Calculated properties

According to r²SCAN+rVV10//rev-vdW-DF2, the cyclo[CH(SiH$_3$)CHCHCHCH]* → cyclo[CH(SiH$_2$)CHCHCHCH]* + H* step on ZrSi$_2$(021) (Si termination, axes c < a < b) (remark: not checked against measurements) has a reaction energy (each species adsorbed separately) of -0.87 eV.
At the RPBE//rev-vdW-DF2 level, the reaction Rh(CH2CHCH2)3* + O* → Rh(CH2CHCH2)2* + CH2CH(CH2)O* on Rh(100) (remark: this method puts whole depositions too far uphill; a bond is so stretched that an adsorbate may be little more than its pieces) shows a reaction energy (each species adsorbed separately) of -0.23 eV.
According to HSE06-D3(BJ)//r²SCAN+rVV10, the ligand transfer F* + TiCl4 → Cl* + TiFCl3, which hands Cl to a top Ga atom (originally bonded to 5 F) on GaF$_3$(01$\bar{1}$2) (5-fold-coordinated site) (2.01 nm² surface cell) (remark: not checked against measurements; the ligand ends on another atom) has a reaction energy (from the most strongly bound state found to the separated products) of 1.45 eV.
At the r²SCAN+rVV10//rev-vdW-DF2 level, scission of surface-bound CCN into surface-bound CN and a carbon adatom on the Ni/Si termination of NiSi(111) (remark: not checked against measurements; the surface itself rearranges) shows a reaction energy (each species adsorbed separately) of 0.54 eV.